First-principles data

CsRbCaBr4 (space group No. 107) by PET-MAD-S 1.6 (machine-learned potential) -> mean atomic volume 40 Å^3/atom
La3InCu4O8 (space group No. 166) by HSE06+BSE -> refractive index at 589 nm including excitonic effects 2.350
Cd2ZnS3 (space group No. 156) by HSE06 -> mean atomic volume 24 Å^3/atom
Mg3Mn2HgS6 (space group No. 156) by PBEsol (remark: not the ground state) -> largest local spin magnetic moment μ_spin 4.250 μ_B
ZrScPd4Zn6 (space group I4mm) by r2SCAN -> mean atomic volume 15 Å^3/atom
RbScO2 (space group No. 194) by r2SCAN -> calculated bandgap energy 4.0 eV
In2Al4AsP3Sb2 (space group C2) by revPBE0 -> calculated bandgap energy 1.8 eV
Cs3PS3 (space group No. 160) by SevenNet-l3i5 (machine-learned potential) -> C44 3.88 GPa, polycrystalline Poisson's ratio ν (Hill average) 0.318, polycrystalline longitudinal sound velocity 2.609 km/s, transverse sound velocity v_t of the polycrystalline aggregate 1.347 km/s, Debye temperature Θ_D from the average sound velocity 134.0 K
HfZn2Si (space group No. 123) by AM05 -> density of states within about 0.2 eV of the Fermi energy 0.309 states/eV per atom, average Fermi velocity 7.510 10⁵ m/s
Y2Pd4SnSi3 (space group No. 38) by r2SCAN -> density of states within about 0.2 eV of the Fermi energy 0.411 states/eV per atom
Li2CdSnBr6 (space group No. 146), +0.75% biaxial strain in the (10-10) plane by MACE-MPA-0 (machine-learned potential) -> strain energy E_s 0.358 meV per atom, average in-plane normal stress (+ tensile, − compressive) 0.268 GPa
Sr2LaAgF8 (space group No. 139) by r2SCAN -> ε(0) 8